Calculated properties

1. rhombohedral NaSbTe2 (space group R-3m, no. 166): PET-OMat-S (machine-learned potential) ΔHf -0.46 eV per atom
2. Al5As2Sb3 (space group R3m): SG4 atomic volume 26.5 Å³ per atom
3. antiperovskite La3InO (space group Pm-3m), at 0.5 GPa: DFT (PBEsol) (remark: without LO-TO splitting) highest optical phonon frequency at Γ 359 cm⁻¹
4. cubic ZrAuCu4 (space group F-43m, no. 216): TPSS DOS near EF (about ±0.2 eV) 0.546 states/eV per atom
5. In3GaPSb3 (space group Pm), +3% shear strain between [001] and [010]: SevenNet-l3i5 (machine-learned potential) lowest optical-branch frequency at the BZ center (negative for an imaginary mode) 30.09 cm⁻¹
6. Sc4HfTiCo6 (space group I4/mmm): PBEsol+DMFT largest long-lived d-shell local moment in the paramagnetic state 0.355 Bohr magnetons, maximum instantaneous local moment of a d shell 1.606 Bohr magnetons, quasiparticle mass renormalisation 1.629
7. hexagonal TaGe2 (tantalum digermanide) (space group P6222, no. 180): hybrid DFT (HSE06) ΔHf -0.28 eV per atom
8. orthorhombic WTa3 (space group Cmmm, no. 65): hybrid DFT (HSE06) ΔHf -0.02 eV per atom